Calculated properties

[PBEsol] lone Bi ad-atom on Pd(100): minimum adatom–Pd distance at the TS of the lowest-barrier hop = 2.53 Å, height above the topmost atom of the clean surface at the saddle point of the lowest-barrier hop = 2.00 Å, net atomic charge from Bader analysis at the saddle of the easiest hop = 0.56 e, abs(μ_spin) on the adatom (Hirshfeld, easiest-hop saddle) = 0.00 μ_B